{"formula": "clean a-HfO2 surface", "case": "tricarbonyl(2,3-dimethylbutadiene)ruthenium adsorbed, 1.19 nm² surface unit cell", "xc": "r²SCAN+rVV10", "remark": "one patch of a glass that a learned potential made", "change in the cell's dipole moment on adsorption (positive if its positive end points outward) [e Å]": 0.84, "ZPVE contribution to the adsorption energy [eV]": 0.03, "entropy of adsorption in the harmonic approximation at 250 °C and 1 bar [J/(mol K)]": -207}